| crystal | space group | case | theory | calculated energy gap [eV] |
|---|---|---|---|---|
| In3GaPAs3 | Cm, No. 8 | (001)-plane biaxial strain: -1% | HSE06 | 0.68 |